Calculated properties

In the lab, NaO (P-62m) shows a formation enthalpy of -510.9 kJ/mol for Na2O2 (298 K). hexagonal NaO (P-62m) was studied in PBEsol, where its E_f equals -1.12 eV/atom.
K2IBr (P4/mmm) was studied in r2SCAN, where its mh* (harmonic average over directions) equals 1.161 m₀, its polycrystalline shear modulus in the Voigt-Reuss-Hill approximation equals 7.59 GPa, its Hill Young's modulus EH equals 19.33 GPa, its stiffness matrix element C11 equals 24.01 GPa and its stiffness matrix element C12 equals 14.66 GPa.
Zn8S7Se (P3m1) was studied in RPBE (remark: doubtful: it includes the strain energy of another functional's geometry), where its E_f equals -0.67 eV/atom.
trigonal WCr3Al2C2 (P3m1) was studied in PBEsol, where its ρ equals 7.573 g/cm³, its average nearest-neighbour interatomic distance equals 2.145 Å, its lattice parameter along the a axis equals 2.868 Å, its lattice constant c equals 12.86 Å and its average nearest-neighbor distance at the 3-coordinate W site equals 2.104 Å.
Within LDA, trigonal HfSnSe4 (P-3m1) (remark: doubtful: the gap is so narrow that the bands may be crossed or inverted) is found to have a calculated VBM–CBM gap of 0.08 eV.
Within PBE, orthorhombic Ni4As3Bi (Pmm2) (-0.5% strain applied along the [100] axis) is found to have a lattice parameter along the a axis of 3.739 Å, a lattice constant b of 5.139 Å, a lattice constant c of 6.632 Å, a ρ of 8.713 g/cm³, an average nearest-neighbour interatomic distance of 2.459 Å and a shortest As nearest-neighbour distance of 2.400 Å.
hexagonal ordered Ta0.5Nb0.5N (P-6m2) (-2% strain applied along the [0001] axis) was studied in PBE, where its calculated VBM–CBM gap equals 0.00 eV.
InCr2SbO8 (C2/c) was studied in PBE+U, where its maximum site-projected spin moment equals 2.230 Bohr magnetons.
orthorhombic Nb3Zn (Pmm2) was studied in PBEsol, where its ρ equals 8.491 g/cm³, its average nearest-neighbour interatomic distance equals 2.649 Å, its lattice parameter along the a axis equals 2.649 Å, its lattice constant b equals 4.787 Å, its lattice constant c equals 5.305 Å and its average nearest-neighbor distance at the 12-coordinate Nb site equals 2.891 Å.
Within PBEsol, monoclinic WMo2N3 (C2/m) (+1.2% strain applied along the [001] axis) is found to have a DOS within ~0.4 eV of EF of 0.463 states/eV per atom, a strain-induced change in total energy of 3.018 meV per atom and a longitudinal stress in uniaxial tension (+) or compression (−) of 8.067 GPa.
Within SevenNet-l3i5 (machine-learned potential), monoclinic ordered Hf0.6Zr0.4N (C2/m) is found to have a cell volume per atom of 11.9 Å^3/atom.
bütschliite K2CaC2O6 ((0001)-plane biaxial strain: -1.5%) was studied in PBEsol+D3, where its calculated smallest valence-to-conduction band gap at the same k-point equals 4.324 eV.
Within PBE, trigonal InGaAlP3 (P3m1) ((10-10)-plane biaxial strain: +2%) is found to have a cell volume per atom of 23.4 Å^3/atom.
rhombohedral ordered Sn0.5Ge0.5Te (R-3m) was studied in TPSS (remark: doubtful: it includes the strain energy of another functional's geometry), where its E_f equals -0.19 eV/atom.
orthorhombic GeZnO2 (Pmn21) was studied in PBE0@PBE, where its calculated smallest valence-to-conduction band gap at the same k-point equals 3.814 eV.
Within PBE, hexagonal IrBC (P63mc) is found to have a ρ of 9.266 g/cm³, an average nearest-neighbour interatomic distance of 1.722 Å, a lattice parameter along the a axis of 2.699 Å and an average nearest-neighbor distance at the 14-coordinate Ir site of 2.825 Å.